Calculated properties

Cr(CO)6 adsorbed on hydroxylated monoclinic ZrO2(-111), with 4.5 bridging OH per nm², coverage 0.75 per nm², intact; r2SCAN+rVV10; net Bader charge of the adsorbate: -0.03 e; adsorption-induced vacuum level shift: -0.21 eV
non-crystalline In–Ga–Zn oxide with [In]:[Ga]:[Zn] = 5:1:6, O atom (bonded to 4 In; 3.49 Å from the defect) at an O vacancy (charge +2; the missing O was bonded to 3 In and 1 Zn; nearest metals In at 2.4 Å, In at 2.5 Å, Zn at 2.7 Å, In at 2.9 Å and Zn at 3.1 Å); HSE06 on r2SCAN geometries (remark: such values missed their lab check; a learned potential made the glass); C_Q(¹⁷O): 2.41 MHz
OH-covered Cu₂O(100) (5.6 bridging OH per nm²), a model for native Cu oxide, reaction O-H* + Hf(MeCp)2Me(OMe) → O-Hf(MeCp)2(OMe)* + CH4 (Hf(MeCp)2Me(OMe) = methoxo(methyl)bis(methylcyclopentadienyl)hafnium), 1.43 nm² supercell, gas pressure 10 Pa; transition-state theory on rev-vdW-DF2//r2SCAN+rVV10 (remark: this method missed its lab check on sticking probabilities; with estimated vibrations); decadic logarithm of the rate coefficient in s⁻¹ for reaction out of the adsorbed state at 250 °C: 3.5
splitting of a free HOI molecule into neutral IO and H fragments; ωB97M-V//ωB97X-D3(BJ) (remark: not checked against measurements); BDE(0 K): 4.16 eV
clean GaAs(001)-c(4×4)β surface, reaction H2O(g) → OH* + H* (dissociative adsorption) at the two atoms of one dimer (bare As and bare As), central dimer of the block, 1.28 nm² surface cell; r2SCAN+rVV10; change in activation energy on including ZPE, with the adsorbed state as the initial state: -0.13 eV; zero-point energy correction to the transition-state energy relative to the separated reactants: -0.08 eV; ZPE(adsorbed state before reaction) − ZPE(separated reactants): 0.04 eV; difference in zero-point energy between the product and the separated reactants (product minus reactants): -0.03 eV
non-crystalline In–Ga–Zn oxide with [In]:[Ga]:[Zn] = 1:3:6, O atom (bonded to 1 Ga and 2 Zn; 2.60 Å from the defect) at an O vacancy holding two H (charge +2; as one H on metal and a hydroxyl; the missing O was bonded to 1 In, 1 Ga and 2 Zn; nearest metals Ga at 1.9 Å, Zn at 2.0 Å, Zn at 2.2 Å, In at 3.1 Å and Ga at 3.5 Å); DFT (r2SCAN) (remark: not checked against measurements; a learned potential made the glass; without the cell's charged background, about 0.2 eV higher per unit of positive charge; with the core hole its sign may differ); O 1s binding energy shift without final-state effects, relative to the O average in the defect-free film: -0.40 eV; initial-state contribution to the O 1s binding energy shift, referenced to the same atom with no defect present: 0.02 eV
the gas-phase dissociative ionization e⁻ + NEt → C2H5⁺ + N + 2 e⁻, parent molecule: ethylnitrene; r2SCAN-D4//ωB97X-D3(BJ) (remark: not checked against measurements); thermochemical threshold E_th(0 K): 11.36 eV
Si(100)-2×1 saturated with coadsorbed OH and H (one pair per dimer, all OH on one side of the row), reaction O-H* + SiH3(NiPr2) → O-SiH3* + HNiPr2 (first ligand exchange), A_cell = 1.18 nm²; transition-state theory on r2SCAN+rVV10 (remark: this method missed its lab check on barriers); log10 surface reaction rate constant (s⁻¹, from the adsorbed state, 100 °C): 6.5; log10 surface reaction rate constant (s⁻¹, from the adsorbed state, 200 °C): 7.7; log10 surface reaction rate constant (s⁻¹, from the adsorbed state, 300 °C): 8.4; log10 surface reaction rate constant (s⁻¹, from the adsorbed state, 400 °C): 9.0
bare Ru(0001), intact adsorbed Hf(NMe2)4, coverage 0.99 per nm²; r2SCAN on r2SCAN+rVV10 geometries; work function after adsorption: 3.18 eV
one Ta atom on a free-standing pristine HfS₂ monolayer with the octahedral 1T structure, adsorbed state, relaxed; r2SCAN+rVV10 (remark: this method missed its lab check); d_⊥ from the sheet mid-plane: 2.27 Å
gas-phase dissociation RuMe3 → RuMe2 + CH3; B2GP-PLYP-D3(BJ)//ωB97X-D3(BJ) (remark: not checked against measurements); BDE(0 K): 2.47 eV
isolated Cu adatom at an Ag-alloyed B-type step edge on Cu(111) (Ag in alternate edge sites); DFT (PBEsol) (remark: the same calculation in r2SCAN+rVV10 missed its lab check on metal adatoms; the adatom is metastable, as it's lower once it enters or rearranges the surface; the added element's arrangement is assumed); adsorption energy at the step foot, relative to the free atom (negative = bound): -3.746 eV
gaseous TaH, name: tantalum monohydride; B2GP-PLYP-D3(BJ)//ωB97X-D3(BJ) (remark: a ground state's spin is unsure); electronic energy difference E(quintet) − E(triplet): 0.15 eV
Al₂O₃, Al recoil, corundum, CN = 6 (O), 190 atoms, 0 K, PKA direction [0.57 0.43 -1 -0.31], 3° off a PKA-to-ligand vector, impact parameter b = 0.1 Å to O 1.9 Å ahead; r2SCAN molecular dynamics (remark: this method missed its lab check in oxides; from the kinematics of one head-on collision with a free atom); kinematic threshold energy E_th of incident H ions for any lasting lattice damage: 269 eV; kinematic threshold energy E_th of incident He ions for any lasting lattice damage: 83.1 eV; kinematic threshold energy E_th of incident B ions for any lasting lattice damage: 45.8 eV; kinematic threshold energy E_th of incident F ions for any lasting lattice damage: 38.6 eV; kinematic threshold energy E_th of incident Ar ions for any lasting lattice damage: 38.9 eV; kinematic threshold energy E_th of incident As ions for any lasting lattice damage: 48.0 eV
reaction of adsorbed acac with adsorbed O to give adsorbed CH₃C(O)CHC(CH₂)O and OH on Ni(111), acac: acetylacetonate; optB88-vdW//rev-vdW-DF2 (remark: not checked against measurements); reaction energy at infinite separation of the adsorbed species: 0.19 eV
polar orthorhombic (Pca21) HfO2 with Sc on 3.12% of the cation sites and Ta on 3.12% of the cation sites, stress-free, one quasi-random Hf30ScTaO64 cell, uniform polarization reversal with the polar and spacer layers swapping roles; DFT (PBEsol) (remark: not checked against measurements); transition-state energy for polarization switching, relative to the initial polar state: 83.7 meV per formula unit; energy difference between the reversed and initial states at fixed dopant positions: -0.1 meV per formula unit; ferroelectric polarization P_s along c, half of the total reversal 2P_s: 54.4 μC/cm²
OH-terminated β-Ga₂O₃(010) (5.8 terminal and 5.8 bridging groups per nm²) after exchange of 8.7 OH groups per nm² for bromine, removal of one surface atom as GaBr3(g), 1.37 nm² slab cell; rev-vdW-DF2//r2SCAN+rVV10 (remark: not checked against measurements; a rebuilt layer, which a real surface needn't reach; an upper bound); energy required for removal at the least strongly held site found, any ligands being taken from the surface: 0.96 eV
reaction Ti(N(CH3)2)CpN* + H* → TiCpN* + HN(CH3)2* on N/Ti-terminated TiN(100); RPBE//rev-vdW-DF2 (remark: this method puts whole depositions too far uphill); reaction energy at infinite separation of the adsorbed species: 0.33 eV
Zn-Zr co-doped wurtzite GaN with 4.17% Zn and 4.17% Zr on the cation sites, relaxed lattice parameters and positions (zero stress), one Ga₄₄Zn₂Zr₂N₄₈ SQS, no configurational averaging; r2SCAN+rVV10 (remark: the same calculation in HSE06 missed its lab check); computed bandgap energy (counting any defect levels): 2.2 eV
clean platinum (111) surface, reaction Mo(CO)6 → Mo(CO)5* + CO* (dissociative adsorption), in-plane supercell area 1.07 nm²; RPBE//r2SCAN+rVV10 (remark: not checked against measurements; its electronic state is in doubt); reactant adsorption energy (negative if bound): -0.21 eV; reaction energy relative to the separated reactants: -0.98 eV; energy of the product at the best site found, relative to the separated reactants: -1.11 eV
hydrogenated amorphous carbon (a-C:H) with 36% H (modelled as C96H54), one CH4 molecule, at one cell's bottleneck, centred 1.52 Å from the nearest atom of the undisturbed glass, closest contact H to H 1.38 Å, at the transition state; r2SCAN+rVV10 (remark: the glass is a bond-switching model); 13th highest harmonic frequency of the guest (host atoms fixed): 490 cm-1; 14th highest harmonic frequency of the guest (host atoms fixed): 360 cm-1
free-standing GaS monolayer with Zn at the Ga site; hybrid DFT (HSE06) (remark: a lower bound, as the guest's own compounds aren't counted; not checked against measurements); Ga-rich formation energy for charge state q = 0, with zinc supplied from its hcp metal: 1.03 eV; S-rich formation energy for charge state q = 0, with zinc supplied from its hcp metal: -0.52 eV
the product complex of the gas-phase silylation MoCp(CO)2(NO) + SiH4 → Mo(SiH3)(CO)2(NO) + CpH, singlet; r2SCAN-D4//ωB97X-D3(BJ) (remark: not checked against measurements); H(298 K) − ΣH(free reactants, 298 K): 111.2 kJ/mol
wurtzite GaN with 8.33% Y on the cation sublattice, (0001) film, equibiaxial strain -3%, one SQS realization, cell contents Ga₄₄Y₄N₄₈; r2SCAN+rVV10 (remark: this method missed its lab check); high-frequency relative permittivity ε_∞ perpendicular to c: 5.42; high-frequency relative permittivity ε_∞ along c: 5.78